Calculated properties

## alpha-Al₂O₃, O vacancy (V_{O})
r²SCAN results
metastable E(0/-1) - E_VBM: 7.10 eV
metastable E(-1/-2) - E_VBM: 7.21 eV

## baddeleyite-type HfO₂, Lu atom occupying a Hf lattice site adjacent to a Sr atom occupying a Hf lattice site (Lu_{Hf}–Sr_{Hf})
r²SCAN results
remark: the host may rearrange around Lu_Hf–Sr_Hf(-1)
metastable E(-1/-2) - E_VBM: 0.93 eV

## zinc-blende Si₀.₅Ge₀.₅, B atom occupying a Ge lattice site adjacent to a F interstitial (B_{Ge}–Fᵢ), an ordered alloy
r²SCAN results
remark: B_Ge–F_i can rearrange into a lower defect
metastable E(-1/-2) - E_VBM: 0.33 eV

## beta-Si₃N₄, C atom occupying a N lattice site adjacent to a Si antisite on the N site (C_{N}–Si_{N})
r²SCAN results
remark: the host may rearrange around C_N–Si_N(+4); C_N–Si_N(+4) may not be converged
metastable E(+4/+3) - E_VBM: -0.66 eV

## cubic Sc₂O₃, N atom occupying an O lattice site adjacent to a N atom occupying an O lattice site (N_{O}–N_{O})
r²SCAN results
metastable E(+1/0) - E_VBM: 2.48 eV
metastable E(0/-1) - E_VBM: 2.55 eV
metastable E(-1/-2) - E_VBM: 2.02 eV

## Si₂N₂O (Cmc2₁, orthorhombic), O antisite on the N site adjacent to an O antisite on the N site (O_{N}–O_{N})
r²SCAN results
metastable E(+2/+1) - E_VBM: 2.84 eV

## bixbyite In₂O₃ (Ia3̄, cubic), Mo atom occupying an In lattice site adjacent to the In vacancy (Mo_{In}–V_{In})
HSE results
metastable E(+2/+1) - E_VBM: 1.17 eV
metastable E_CBM - E(+2/+1): 1.43 eV
metastable E(+1/0) - E_VBM: 1.03 eV
metastable E_CBM - E(+1/0): 1.57 eV

## β-Ga₂O₃, Ge atom occupying a Ga lattice site adjacent to a N atom occupying an O lattice site (Ge_{Ga}–N_{O})
HSE results
remark: Ge_Ga–N_O(+5) is lower with its parts further apart; Ge_Ga–N_O(+5) may not be converged
metastable E(+5/+4) - E_VBM: 0.95 eV
metastable E_CBM - E(+5/+4): 3.23 eV